compound & space group & system & theory & remark & result \\
\hline
Sr2CoB2O6 & C2/m & +3% biaxial strain parallel to (001) & BEEF-vdW & - & largest atomic spin magnetic moment 2.600 μ_B \\
AgZn2GaS4 & Ama2 & - & r2SCAN-L & - & hole conductivity effective mass (directional harmonic mean) 0.513 m_0 \\
Nb2FeZn & P4/mmm & - & HSE06 & - & average DOS within approximately ±0.2 eV of the Fermi level 0.501 states/eV per atom; mean magnitude of the group velocity on the Fermi surface 5.265 10⁵ m/s \\
Ca4RhAl3 & Pmm2 & - & SevenNet-l3i5 (machine-learned potential) & - & formation energy -0.36 eV per atom \\
PdNiSn2 & P21/m & at p = 6 GPa & PET-OMAD-S (machine-learned potential) & - & atomic volume 16.7 Å³ per atom \\
Ta4AuHgC2 & P-6m2 & - & r²SCAN & - & formation energy -0.46 eV per atom \\
MgSc3Ru6Ni2 & R3m & - & PET-OMat-S (machine-learned potential) & - & atomic volume 15.6 Å³ per atom \\
1T-SiTe2 & - & - & HISS & - & average DOS within approximately ±0.2 eV of the Fermi level 0.285 states/eV per atom; mean magnitude of the group velocity on the Fermi surface 5.292 10⁵ m/s \\
Lu2Cu2SrPbS6 & Amm2 & - & PBEsol & - & atomic volume 20.2 Å³ per atom \\
Ca2AuO2Cl & R-3m & +2% biaxial strain parallel to (0001) & rSCAN & doubtful & hole conductivity effective mass (directional harmonic mean) 7.072 m_0 \\
KTaI6 & C2/m & - & HSE06+D3 & - & average distance from the K site to its 6 nearest neighbors 3.652 Å \\
Al3Ga3S6TeSe2 & Cm & +1% biaxial strain in the (001) plane & HSE06 & - & atomic volume 24.1 Å³ per atom \\